* SrRu(PO4)2 (C2/m): r2SCAN P–O nearest-neighbor distance 1.51 Å, Ru–O nearest-neighbor distance 1.93 Å, Sr–O nearest-neighbor distance 2.57 Å
* Ti3Ir2In3 (P-62m): r2SCAN Ti–Ir nearest-neighbor distance 2.67 Å, Ir–In nearest-neighbor distance 2.87 Å
* Tl2LaMnBr8 (P-1): r2SCAN+U+rVV10 Mn–Br nearest-neighbor distance 2.44 Å, La–Br nearest-neighbor distance 2.90 Å, Tl–Br nearest-neighbor distance 3.12 Å
* Y4CoAt5 (C2/m): r2SCAN+rVV10 Y–Co nearest-neighbor distance 2.63 Å, Y–At nearest-neighbor distance 3.19 Å
* Mn2CoRh (Imm2): r2SCAN Mn–Co nearest-neighbor distance 2.52 Å, Co–Rh nearest-neighbor distance 2.56 Å
* TiVSe3 (R-3): r2SCAN Ti–Se nearest-neighbor distance 2.53 Å, V–Se nearest-neighbor distance 2.58 Å
* Ba2Fe2Si2C (C2/m): r2SCAN Fe–C nearest-neighbor distance 1.79 Å, Fe–Si nearest-neighbor distance 2.32 Å, Ba–C nearest-neighbor distance 2.96 Å
* Ba2Pd6AlGe (C2/m): r2SCAN Pd–Ge nearest-neighbor distance 2.49 Å, Pd–Al nearest-neighbor distance 2.52 Å, Ba–Pd nearest-neighbor distance 3.20 Å
* Cs2PbIBrCl2 (I4mm): r2SCAN+rVV10 Pb–Cl nearest-neighbor distance 2.81 Å, Pb–Br nearest-neighbor distance 2.96 Å, Pb–I nearest-neighbor distance 3.23 Å, Cs–Br nearest-neighbor distance 3.65 Å, Cs–Cl nearest-neighbor distance 3.66 Å
* SrCoCl4 (I4_1/a): r2SCAN+U+rVV10 Co–Cl nearest-neighbor distance 2.29 Å, Sr–Cl nearest-neighbor distance 2.96 Å
* LaRh2IrAl4 (R-3m): r2SCAN Ir–Al nearest-neighbor distance 2.49 Å, Rh–Al nearest-neighbor distance 2.53 Å, La–Al nearest-neighbor distance 3.20 Å
* ScRu2Al (Imm2): r2SCAN Sc–Ru nearest-neighbor distance 2.62 Å, Ru–Al nearest-neighbor distance 2.63 Å
* Ca3AsP (C2/c): r2SCAN+rVV10 Ca–P nearest-neighbor distance 2.80 Å, Ca–As nearest-neighbor distance 2.87 Å
* Nb2VB6 (P6/mmm): r2SCAN smallest boron–boron separation d_min 1.74 Å, V–B nearest-neighbor distance 2.39 Å, Nb–B nearest-neighbor distance 2.42 Å
* WRh4Zn3 (P4/mmm): r2SCAN Rh–Zn nearest-neighbor distance 2.61 Å, W–Rh nearest-neighbor distance 2.61 Å
* Zr5Zn4Al (P4/mmm): r2SCAN Zr–Zn nearest-neighbor distance 2.86 Å, Zr–Al nearest-neighbor distance 2.95 Å